Calculated properties

1. perovskite DyGaO3: r2SCAN+U (remark: 4f moments left out) magnetic moment 0.00 μB/atom
2. Tc3Co [P63/mmc]: DFT (PBEsol) magnetic moment 0.00 μB/atom
3. MgFePt6 [Fm-3m, no. 225]: r2SCAN meta-GGA magnetic moment 0.00 μB/atom
4. CdIn2F4 [I4/mmm, no. 139]: rev-vdW-DF2 magnetic moment 0.00 μB/atom
5. Ta3Fe7NiPt [P3m1]: r2SCAN meta-GGA magnetic moment 0.00 μB/atom
6. LiMgAlH6 [P321]: r2SCANh magnetic moment 0.00 μB/atom
7. Zr2Ni12P7 [P-6, no. 174]: r2SCAN meta-GGA magnetic moment 0.00 μB/atom
8. In4AsP3 [Amm2, no. 38]: r2SCAN meta-GGA magnetic moment 0.00 μB/atom
9. CaMgS2 [R-3m, no. 166]: r2SCAN+rVV10 magnetic moment 0.00 μB/atom
10. IrB3 [P63/mmc, no. 194]: r2SCAN meta-GGA magnetic moment 0.00 μB/atom
11. LiNO3 [R-3c, no. 167]: r2SCAN+rVV10 magnetic moment 0.00 μB/atom
12. Ni18MnO20 [I4/mmm, no. 139]: r2SCAN+U magnetic moment 0.08 μB/atom